First-principles data

Al2 O3 (R$\bar{3}$, #148), neutral Al-site vacancy (site 1 of 3), periodic cell with 40 atoms by r2SCAN → total spin magnetic moment of the cell 3 μB, highest spin moment of any atom 0.320 μB
galena (PbS), (110) face, 4.2 Å thick layer by PBEsol (remark: doubtful: it includes the strain energy of another functional's geometry) → surface energy σ 0.26 J/m2
B1 Co1 Fe1 (Fmmm, #69) by LDA → total magnetic moment per atom 0.87 μ_B/atom
Ru2 Ta1 Ti1(110) surface (P4/mmm, #123), 6.5 Å thick layer by r2SCAN → density of states within about 0.2 eV of the Fermi energy 0.737 states/eV per atom